Computed values

With rev-vdW-DF2, we obtain for cleavage of adsorbed cyclo[CH(SiH$_2$)CHCHCHCH] into adsorbed cyclopentadienyl and adsorbed SiH$_2$ on the mixed Ni/Si-terminated NiSi(111) surface (remark: further bonds break past the saddle) a Si-C distance in the transition state (breaking bond) of 2.36 Å, a magnitude of the transition state's imaginary frequency (rigid slab) of 86 cm-1, a net Bader charge on the adsorbate in the transition state of -1.33 e and a zero-point correction to the forward barrier of 0.00 eV.

With rev-vdW-DF2, we obtain for cleavage of adsorbed cyclo[CH(SiI$_2$)CHCHCHCH] into adsorbed cyclopentadienyl and adsorbed SiI$_2$ on the mixed Co/Si-terminated CoSi(100) surface (remark: the barrier may be far too high, as the path may not begin at the reactant's lowest pose) a Si-C distance in the transition state (breaking bond) of 2.69 Å, a magnitude of the transition state's imaginary frequency (rigid slab) of 82 cm-1, a net Bader charge on the adsorbate in the transition state of -0.53 e and a zero-point correction to the forward barrier of -0.04 eV.

Calculations on the reaction cyclo[CH(SiCl3)CHCHCHCH]* → (Cp)* + SiCl3* on Si-terminated NiSi2(111) with rev-vdW-DF2 yield a Si-C distance in the transition state (breaking bond) of 2.10 Å, a magnitude of the transition state's imaginary frequency (rigid slab) of 43 cm-1, a net Bader charge on the adsorbate in the transition state of -0.58 e and a zero-point correction to the forward barrier of -0.05 eV.

Calculations on the surface reaction SiF(CH$_3$)$_3$_ads → SiF(CH$_3$)$_2$_ads + CH$_3$_ads over Mo(110) with rev-vdW-DF2 (remark: a lower path, on which other bonds change too, may exist) yield a Si-C distance in the transition state (breaking bond) of 2.51 Å, a magnitude of the transition state's imaginary frequency (rigid slab) of 341 cm-1, a net Bader charge on the adsorbate in the transition state of -0.20 e and a zero-point correction to the forward barrier of -0.15 eV.

With rev-vdW-DF2, we obtain for the reaction cyclo[CH(SiH2)CHCHCHCH]* → (Cp)* + SiH2* on Si-terminated ZrSi2(021) (axes c < a < b) a Si-C distance in the transition state (breaking bond) of 2.45 Å, a magnitude of the transition state's imaginary frequency (rigid slab) of 213 cm-1, a net Bader charge on the adsorbate in the transition state of -0.79 e and a zero-point correction to the forward barrier of -0.02 eV.

With rev-vdW-DF2, we obtain for the transfer of SiI$_3$ from adsorbed cyclo[CH(SiI$_3$)CHCHCHCH] to the Si-terminated TiSi(210) surface (axes b < c < a) to leave adsorbed cyclopentadienyl (remark: close to its periodic image, so may depend on the cell's size) a Si-C distance in the transition state (breaking bond) of 2.39 Å, a magnitude of the transition state's imaginary frequency (rigid slab) of 115 cm-1, a net Bader charge on the adsorbate in the transition state of -1.16 e and a zero-point correction to the forward barrier of -0.06 eV.

With rev-vdW-DF2, we obtain for the reaction cyclo[CH(SiCl)CHCHCHCH]* → (Cp)* + SiCl* on Si/Ti-terminated C54-TiSi2(131) (axes a < b < c) (remark: an earlier saddle may be higher) a Si-C distance in the transition state (breaking bond) of 3.56 Å, a magnitude of the transition state's imaginary frequency (rigid slab) of 61 cm-1, a net Bader charge on the adsorbate in the transition state of -0.68 e and a zero-point correction to the forward barrier of 0.06 eV.

Calculations on the reaction cyclo[CH(Si)CHCHCHCH]* → (Cp)* + Si* on Si-terminated NbSi2(10-12) with rev-vdW-DF2 (remark: the barrier may be too low, as DFT didn't follow the whole path) yield a Si-C distance in the transition state (breaking bond) of 2.34 Å, a magnitude of the transition state's imaginary frequency (rigid slab) of 138 cm-1, a net Bader charge on the adsorbate in the transition state of -0.82 e and a zero-point correction to the forward barrier of -0.05 eV.

Calculations on the reaction cyclo[CH(Si)CHCHCHCH]* → (Cp)* + Si* on Ru/Si-terminated CsCl-type RuSi(110) with rev-vdW-DF2 yield a Si-C distance in the transition state (breaking bond) of 2.43 Å, a magnitude of the transition state's imaginary frequency (rigid slab) of 40 cm-1, a net Bader charge on the adsorbate in the transition state of -0.22 e and a zero-point correction to the forward barrier of -0.03 eV.

Calculations on the reaction cyclo[CH(SiCl2)CHCHCHCH]* → (Cp)* + SiCl2* on Si-terminated MnP-type RhSi(011) (axes b < a < c) with rev-vdW-DF2 yield a Si-C distance in the transition state (breaking bond) of 2.45 Å, a magnitude of the transition state's imaginary frequency (rigid slab) of 222 cm-1, a net Bader charge on the adsorbate in the transition state of -0.34 e and a zero-point correction to the forward barrier of -0.04 eV.

With rev-vdW-DF2, we obtain for the dissociation of adsorbed cyclo[CH(SiI)CHCHCHCH] into adsorbed Cp and SiI on the Si-terminated (112) surface of tetragonal MoSi$_2$ a Si-C distance in the transition state (breaking bond) of 2.30 Å, a magnitude of the transition state's imaginary frequency (rigid slab) of 202 cm-1, a net Bader charge on the adsorbate in the transition state of -1.58 e and a zero-point correction to the forward barrier of -0.08 eV.

Calculations on dissociation of cyclic CH(SiH$_2$)CHCHCHCH* into (Cp)* + SiH$_2$* on Si-terminated TaSi$_2$(10$\bar{1}$2) with rev-vdW-DF2 yield a Si-C distance in the transition state (breaking bond) of 2.50 Å, a magnitude of the transition state's imaginary frequency (rigid slab) of 226 cm-1, a net Bader charge on the adsorbate in the transition state of -0.90 e and a zero-point correction to the forward barrier of -0.07 eV.

Calculations on Si(CH3)2* dissociation into SiCH3* and CH3* on W(110) with rev-vdW-DF2 yield a Si-C distance in the transition state (breaking bond) of 2.33 Å, a magnitude of the transition state's imaginary frequency (rigid slab) of 294 cm-1, a net Bader charge on the adsorbate in the transition state of -0.32 e and a zero-point correction to the forward barrier of -0.02 eV.

With rev-vdW-DF2, we obtain for the reaction Si(CH3)(N(C(CH3)(NCH3))(CH3))* → SiN(C(CH3)(NCH3))(CH3)* + CH3* on Ir(111) a Si-C distance in the transition state (breaking bond) of 2.09 Å, a magnitude of the transition state's imaginary frequency (rigid slab) of 124 cm-1, a net Bader charge on the adsorbate in the transition state of 0.94 e and a zero-point correction to the forward barrier of -0.05 eV.

Calculations on the reaction SiCl(CH3)2* → SiClCH3* + CH3* on Co(0001) with rev-vdW-DF2 yield a Si-C distance in the transition state (breaking bond) of 2.24 Å, a magnitude of the transition state's imaginary frequency (rigid slab) of 190 cm-1, a net Bader charge on the adsorbate in the transition state of -0.05 e and a zero-point correction to the forward barrier of -0.05 eV.

With rev-vdW-DF2, we obtain for the reaction Si(CH3)(N(C(CH3)(NCH3))(CH3))* → SiN(C(CH3)(NCH3))(CH3)* + CH3* on Ru(0001) a Si-C distance in the transition state (breaking bond) of 2.42 Å, a magnitude of the transition state's imaginary frequency (rigid slab) of 159 cm-1, a net Bader charge on the adsorbate in the transition state of 0.17 e and a zero-point correction to the forward barrier of -0.03 eV.